crystal, symmetry, case, theory, remark, result
Fe3Co2, -, "(0001)-oriented film, film thickness ~8 Å, {111}-oriented with respect to the parent cubic axes", PBE, -, average DOS within approximately ±0.2 eV of the Fermi level 0.868 states/eV per atom; electron spin polarization in an energy window around E_F -60.35 %; largest local spin magnetic moment μ_spin 2.652 Bohr magnetons
orthorhombic WMo2, Fmmm, -, PBEsol, -, average DOS within approximately ±0.2 eV of the Fermi level 0.571 states/eV per atom; mean Fermi speed 7.346 10⁵ m/s
trigonal WMoC(11-20) surface, P3m1, 6.1 Å thick film, vdW-DF, -, average DOS within approximately ±0.2 eV of the Fermi level 0.822 states/eV per atom
orthorhombic ordered NiGe0.5Si0.5(010) surface, Pmn21, 10.7 Å thick film, PBE, -, average DOS within approximately ±0.2 eV of the Fermi level 0.438 states/eV per atom
cubic Ru(111) surface, Fm-3m, 19.6 Å thick film, PBEsol, -, average DOS within approximately ±0.2 eV of the Fermi level 1.193 states/eV per atom
tetragonal WAlAs(110) surface, I4mm, 11.6 Å thick film, rSCAN, -, average DOS within approximately ±0.2 eV of the Fermi level 0.495 states/eV per atom
tetragonal CaFe2PAs, I4mm, -, PBE, -, average DOS within approximately ±0.2 eV of the Fermi level 0.434 states/eV per atom
orthorhombic ordered PtGe0.5Si0.5(010) surface, Pmc21, 12.0 Å thick film, PBE, doubtful, average DOS within approximately ±0.2 eV of the Fermi level 0.422 states/eV per atom
MnSi2, I4/mcm, "(101) surface, 3.6 Å film", PW91, doubtful, average DOS within approximately ±0.2 eV of the Fermi level 0.832 states/eV per atom
hexagonal Ag3Ge, P-6m2, -, LDA, -, average DOS within approximately ±0.2 eV of the Fermi level 0.278 states/eV per atom
4H-Ag(0001) surface, -, 11.8 Å thick film, PBE+rVV10L, -, average DOS within approximately ±0.2 eV of the Fermi level 0.287 states/eV per atom
Zr2InC MAX phase(10-10) surface, -, 8.7 Å thick film, PBEsol, -, average DOS within approximately ±0.2 eV of the Fermi level 0.691 states/eV per atom
tetragonal ZrVSi, P4/nmm, -, PBEsol, -, average DOS within approximately ±0.2 eV of the Fermi level 0.500 states/eV per atom
AlB2-type YB2(11-20) surface, -, 11.5 Å thick film, r²SCAN+rVV10, -, average DOS within approximately ±0.2 eV of the Fermi level 0.358 states/eV per atom
TiNbC2, R-3m, "(10-10) surface, 3.6 Å film", PBEsol, -, average DOS within approximately ±0.2 eV of the Fermi level 0.385 states/eV per atom
cubic Cu3Ni(111) surface, Pm-3m, 6.1 Å thick film, WC, -, average DOS within approximately ±0.2 eV of the Fermi level 0.489 states/eV per atom
hcp Hf, P63/mmc, -, PBEsol, -, average DOS within approximately ±0.2 eV of the Fermi level 0.814 states/eV per atom
monoclinic Cu3Al2(100) surface, C2/m, 10.6 Å thick film, WC, -, average DOS within approximately ±0.2 eV of the Fermi level 0.296 states/eV per atom
body-centered cubic Mo(110) surface, -, 8.9 Å thick film, r²SCAN+SOC, -, average DOS within approximately ±0.2 eV of the Fermi level 0.867 states/eV per atom
ScP, -, "(001)-oriented film, ≈11 Å thick, Sc → Ti substitution at the outermost Sc sites", PBE, -, average DOS within approximately ±0.2 eV of the Fermi level 0.467 states/eV per atom
monoclinic TaSnSe4, P2/m, "isolated sheet, 2-layer-thick film", LDA, -, average DOS within approximately ±0.2 eV of the Fermi level 0.380 states/eV per atom
orthorhombic La3Pb7, Cmmm, -, r2SCAN, -, average DOS within approximately ±0.2 eV of the Fermi level 0.530 states/eV per atom
Nb2WMo, Cmmm, "(010) surface, 9.1 Å film", PBEsol, -, average DOS within approximately ±0.2 eV of the Fermi level 0.922 states/eV per atom
LuB2, -, "(11-20) film, about 10 Å thick, with Sc for the outermost Lu", LDA, -, average DOS within approximately ±0.2 eV of the Fermi level 0.464 states/eV per atom
HfZrCN, P3m1, -, PBE, -, average DOS within approximately ±0.2 eV of the Fermi level 0.317 states/eV per atom; mean Fermi speed 5.078 10⁵ m/s; G_H 144.2 GPa; VRH-averaged elastic modulus E 359.2 GPa; elastic stiffness c11 456.3 GPa; elastic stiffness c12 147.9 GPa
Si2CGe, R3m, -, WC, -, average DOS within approximately ±0.2 eV of the Fermi level 0.212 states/eV per atom
oP10-FeB4(001) surface, -, 7.5 Å thick film, LDA, doubtful, average DOS within approximately ±0.2 eV of the Fermi level 0.480 states/eV per atom
HfN, P63/mmc, "(10-10) surface, 10.9 Å film", PBE, -, average DOS within approximately ±0.2 eV of the Fermi level 0.383 states/eV per atom
trigonal TiSSe, P3m1, -, LDA, -, average DOS within approximately ±0.2 eV of the Fermi level 0.280 states/eV per atom
orthorhombic ordered Ta0.5Nb0.5N(100) surface, Imm2, 7.3 Å thick film, LDA, -, average DOS within approximately ±0.2 eV of the Fermi level 0.530 states/eV per atom
trigonal ZrCrCN(11-20) surface, P3m1, 9.1 Å thick film, PBEsol, -, average DOS within approximately ±0.2 eV of the Fermi level 0.586 states/eV per atom; electron spin polarization in an energy window around E_F 9.85 %; largest local spin magnetic moment μ_spin 1.216 Bohr magnetons
B32 LiZn(111) surface, -, 3.5 Å thick film, r2SCAN, doubtful, average DOS within approximately ±0.2 eV of the Fermi level 0.539 states/eV per atom